formula; symmetry; functional; result
HfFe6Ge6; P6/mmm; r²SCAN; total magnetic moment per atom 0.00 Bohr magnetons per atom
La2 Np1 S5; Pnma; r²SCAN; "EFG tensor eigenvalue Vzz for La 7.68 ×10²¹ V/m²; asymmetry parameter of the electric field gradient at La 0.20; size of the La NMR quadrupolar coupling CQ 38.3 MHz; maximum lanthanum nuclear quadrupole resonance (NQR) frequency 8.17 MHz"
Ag5 F8 Na1; C2; r²SCAN; volume per atom 13.2 Å3/atom
Li1 N2 V1; Pna21; r2SCAN shifted to the HSE06 gap; "real part of the refractive index for E ∥ a at 589 nm 3.35; refractive index for 589 nm light polarised parallel to the b-axis 3.15; index of refraction for c-polarized light (589 nm) 3.22"
Cd1 F3 Li1; P6322; r²SCAN; effective mass of electrons 0.56 m0
TmAuGe; P63mc; r²SCAN; "Ge 4p orbital occupancy per atom 3.2; centre of gravity of the occupied Ge 4p states with respect to the Fermi energy -3.90 eV"
ordered CuIn0.5Ga0.5Se2; I-42m; r²SCAN; "ratio of bulk to shear moduli (K/G) 2.42; compressional wave velocity 4.26 km s⁻¹; transverse sound velocity 2.20 km s⁻¹; mean sound velocity vm 2.46 km s⁻¹; Debye temperature 257 K; minimum lattice thermal conductivity κ_min 0.59 W/(m·K)"
Mn3 Pt1; I4/mmm; r²SCAN; "unscreened intraband plasma energy 3.41 eV; lowest-energy plasmon 10.91 eV; absorptance averaged over the solar spectrum in the opaque limit 48 %; daylight transmittance of a 10 nm film 24 %; average interband ε₂ between 800 and 2500 nm 29"
Br6 Cu1 Np1; C2; r2SCAN+rVV10; heat of formation -1.13 eV atom⁻¹
P2 S8 Yb3; P-3m1; r2SCAN+rVV10; average interband ε₂ between 800 and 2500 nm 3.4
Ca2ZnP2; P21/c; r2SCAN with spin–orbit coupling; r2SCAN+SOC band gap 1.54 eV
Co2 Ga3 Ru1; P4/mmm; r²SCAN; "Ga 4p orbital occupancy per atom 2.2; centre of gravity of the occupied Ga 4p states with respect to the Fermi energy -4.43 eV"
La1 O6 Rh1 Sr3; R-3c; r²SCAN; "pressure derivative of the band gap 11.7 meV/GPa; theoretical hydrostatic deformation potential of the gap (dE_g/dlnV) -1.29 eV; theoretical logarithmic volume derivative of the minimum direct bandgap -1.44 eV; bulk modulus B 109 GPa"
inverse Heusler Fe2CoSi; F-43m; r²SCAN; incompressibility 218 GPa
perovskite CaNiH3; -; r²SCAN; "Ca 3d PDOS at EF (states/eV/Ca atom) 0.17; Ni 3d PDOS at EF (states/eV/Ni atom) 0.45; H 1s PDOS at EF (states/eV/H atom) 0.043"
Cd2 Np1 O8 Rh1; Cmmm; HSE; theoretical minimum direct band gap 1.92 eV